Computed values

## a Si dangling bond (backed by three O) near the interface of SiO2 on Si(001) (model 3), 3.6 Å into the amorphous SiO2 from interface 2, total charge 0, reaction: Si• + H2S → Si-SH + H
HISS results
remark: one path at one site in one model; not checked against measurements
energy of the reaction-path starting point relative to the neutral dangling bond and H2S at infinite separation: 0.06 eV
TS energy referenced to the separated reactants, neutral dangling bond and gas-phase H2S: 0.27 eV
relative energy of the final state (zero: separated neutral dangling bond and H2S gas molecule): 0.07 eV